## Nb2AsS10 (space group P21212), orbitals: As Nb S
r²SCAN+D4 results
monolayer CBM S(p) fraction: 55 %